crystal & symmetry & functional & mean Bader charge (Hf) [e] & mean Bader charge (Zn) [e] & mean Bader charge (Ga) [e] \\
\hline
Hf₆Zn₅Ga & Immm, No. 71 & DFT (r2SCAN) & 1.04 & -0.99 & -1.29 \\